LDA on r2SCAN+rVV10 geometries gives an unsupported 6-cation-layer HfO2 (010) slab cleaved from the centrosymmetric orthorhombic Pbcn phase (1 adsorbed H2O per face per 25 Å² surface unit cell, indices based on a 4.9 × 5.7 × 5.2 Å unit cell) (remark: not checked against measurements) a relative energy of the parent bulk polymorph, referenced to bulk monoclinic P21/c of 184.9 meV per cation.